First-principles data

crystal	system	theory	remark	result
initially bare rutile GeO2(110), after replacing 3.7 O per nm² by 2 F each	1.07 nm² cell	r²SCAN+rVV10	from a provisional projection; sensitive to the slab's thickness	mean ICOHP of the intact back bonds to O before the modification (surface Ge bonded to 1 F of the added atoms) -5.73 eV; mean ICOHP of the intact back bonds to O after the modification (surface Ge bonded to 1 F of the added atoms) -5.61 eV
OH-bearing a-InGaZnO4 + 5.2 HCl(ads)/nm² in a rearranged geometry	simulation cell with a 1.16 nm² cross-section parallel to the surface	r²SCAN+rVV10	a rebuilt layer, which a real surface needn't reach; from a provisional projection; one patch of a glass that a learned potential made	mean ICOHP of the intact back bonds to O before the modification (surface Zn bonded to 1 Cl of the added atoms) -1.66 eV; mean ICOHP of the intact back bonds to O after the modification (surface Zn bonded to 1 Cl of the added atoms) -1.63 eV